Computed values

Cs2ZrI3Cl3 [Fmm2] by SevenNet-l3i5+D3(BJ) (machine-learned potential) → formation energy -1.84 eV/atom
LuSeH [P-6m2] by BEEF-vdW → formation energy -1.30 eV/atom
CsRbLa₂O₄ [P6̄m2] by HSE06 → formation energy -2.69 eV/atom
Pt₂BiSbAs₂ [P2₁] by HSE06 (remark: doubtful: it includes the strain energy of another functional's geometry) → formation energy -0.54 eV/atom